[DFT-r2SCAN] HgBi2 intermetallic (P-3m1), (10-10) surface, film thickness 11.7 Å: calculated E_g = 0.00 eV
[DFT-PBEsol] RbH4VO2F4 (C2/c), Va_O^×, periodic cell with 24 atoms: total magnetization of the cell = 4 Bohr magnetons, highest spin moment of any atom = 1.604 Bohr magnetons
[PBEsol+SOC] Na2BeGeSe4 (I-4), Se_Na^× (site 2 of 2), periodic cell with 32 atoms: maximum absolute m_orb over all atomic sites = 0.039 Bohr magnetons
[DFT-r2SCAN] hexagonal CsVCl3 (P63/mmc), (11-20) surface, 7.2 Å film (remark: not the ground state): E_surf = 0.19 J/m2
[DFT-PBEsol] BiTeS (C2/m), (010) surface, film thickness 4.3 Å: E_surf = 0.28 J/m2
[DFT-PBEsol] Sr3Mg2Au3Sn intermetallic (Amm2), (010) surface, film thickness 6.7 Å: E_surf = 0.82 J/m2
[DFT-PBEsol] calcium aluminum oxide Ca3Al2O6 (I4/mmm): formation energy per atom = -3.05 eV/atom [measured: Ca3Al2O6 (Pa-3): formation enthalpy = -3561 kJ/mol (298 K)]
[DFT-r2SCAN] Cu4PbGeS4Se2 (Cm): density of states within about 0.4 eV of the Fermi energy = 0.317 states/eV per atom, enthalpy of mixing ΔH_mix from the Imm2 end members Cu2GeS2Se and Cu2PbS2Se = 12.16 meV/atom
[HISS] rubidium bismuth fluoride RbBiF6 (R-3), (11-20) surface, film thickness 7.8 Å: electron affinity χ = 5.92 eV
[DFT-PBEsol] InBPSb (P3m1): Voigt–Reuss–Hill shear modulus = 47.29 GPa, VRH Young's modulus = 117.9 GPa, elastic tensor component C11 = 145.1 GPa, elastic tensor component C12 = 42.88 GPa, elastic tensor component C13 = 29.97 GPa, elastic tensor component C33 = 205.6 GPa
[HSE06+D3(BJ)] SbTeCl (P3m1), Te_i^×, relative to the pure elements, supercell of 27 atoms (remark: doubtful: it includes the strain energy of another functional's geometry): E_f = 1.68 eV
[PET-OMAD-S (machine-learned potential)] iridium platinum germanide IrPtGe4 (I41/amd), (110) surface, film thickness 6.3 Å: E_surf = 1.03 J/m2
[TASK] CaZn2AlSi (I-4m2): density of states within about 0.2 eV of the Fermi energy = 0.173 states/eV per atom
[DFT-HSE06] zinc molybdenum nitride ZnMoN2 (P63/mmc), (11-20) surface, film thickness 5.8 Å (remark: doubtful: it includes the strain energy of another functional's geometry): E_surf = 2.67 J/m2
[DFT-HSE06] HfZr2CN2 (I4/mmm), (100) surface, 9.7 Å film (remark: doubtful: it includes the strain energy of another functional's geometry): E_surf = 3.22 J/m2
[HISS] Al2InAs3 (Cmc21): calculated E_g = 2.47 eV
[MACE-MPA-0 (machine-learned potential)] gallium nitride GaN, Be_Ga, site fraction 1/18: substitution energy = -0.33 eV
[DFT-HSE06] hexagonal perovskite BaNiO3, Si_Ni, site fraction 1/6: substitution energy = -5.93 eV
[rMS-RPBEl] tantalum vanadium tungsten silicide TaVWSi6 (Fmm2) (remark: doubtful: it includes the strain energy of another functional's geometry): formation energy per atom = -0.36 eV/atom
[DFT-PBEsol] calcium palladium antimonide Ca2Pd3Sb2 (C2/m): density of states within about 0.2 eV of the Fermi energy = 0.439 states/eV per atom, Voigt–Reuss–Hill shear modulus = 26.30 GPa, VRH Young's modulus = 71.26 GPa, Hill-averaged Poisson ratio = 0.355, speed of sound (longitudinal, polycrystalline) = 4.024 km/s, isotropic aggregate V_S = 1.909 km/s
[DFT-HSE06] BaCaCdAs2 (Cmc21), (100) surface, 6.6 Å film: calculated lowest direct band-gap energy E_dir = 0.974 eV
[DFT-PBEsol] titanite-type CaGe2O5 (C2/c), Fe_Ge (6-fold site), site fraction 1/8: total magnetization of the cell = 4 Bohr magnetons, highest spin moment of any atom = 2.956 Bohr magnetons
[AM05] Sr3MnN3 (Cmcm), Zn substituting for Mn, 1 in 4 (remark: doubtful: the moment doesn't fit the electron count, so bands are partly filled on this k-mesh): total magnetization of the cell = 2.744 Bohr magnetons, highest spin moment of any atom = 1.484 Bohr magnetons
[PBEsol+SOC] CaSiN2 (Pna21), C substituting for N (site 1 of 2), 1 in 16: total magnetization of the cell = 1 Bohr magnetons, highest spin moment of any atom = 0.295 Bohr magnetons, maximum absolute m_orb over all atomic sites = 0.001 Bohr magnetons
[r2SCAN+SOC] IrRh3 intermetallic (I4/mmm): average volume per atom = 13.8 Å³/atom
[DFT-r2SCAN] NbSn5 (Pmma), neutral Sn vacancy (8-fold site), 24-atom cell: average outward displacement of the defect's nearest neighbors = -0.185 Å, largest displacement of a host atom = 0.689 Å
[DFT (LDA)] ordered Mg0.2Cd0.8S0.6Te0.4 (I-4m2), (100) surface, film thickness 8.6 Å: calculated E_g = 1.20 eV
[HSE12] Ca8Mg4Pd11AuAs16 (I-4m2): density of states within about 0.4 eV of the Fermi energy = 0.288 states/eV per atom
[DFT-r2SCAN] Au2In3 intermetallic (P63/mmc), (0001) surface, film thickness 19.9 Å (remark: doubtful): density of states within about 0.2 eV of the Fermi energy = 0.415 states/eV per atom
[r2SCAN+D3(BJ)] TiSn3S8 (P3m1), I substituting for S (site 7 of 8), 1 in 24 (remark: doubtful: the moment doesn't fit the electron count, so bands are partly filled on this k-mesh): total magnetization of the cell = 0.625 Bohr magnetons, highest spin moment of any atom = 0.098 Bohr magnetons
[DFT-r2SCAN] Sc6SiSe5 (C2/m): a-axis length = 6.698 Å, unit cell dimension b = 11.62 Å, lattice parameter c = 6.712 Å, density = 4.672 g/cc, average nearest-neighbour interatomic distance = 2.655 Å, angle between the a and c axes of the conventional cell = 109.5 degrees
[r2SCAN+D3(BJ)+SOC] Mg2YAg intermetallic (F-43m), (110) surface, film thickness 7.4 Å: density of states within about 0.2 eV of the Fermi energy = 0.781 states/eV per atom